clean (110) surface of GaAs, reaction NH3 → NH2* + H* (dissociative adsorption), cell cross-section 1.35 nm² parallel to the surface
functional: r2SCAN+rVV10
remark: this method missed its lab check on barriers
Ea from the adsorbed state: 2.11 eV
ETS relative to separated reactants: 0.77 eV
barrier for the reverse reaction: 0.54 eV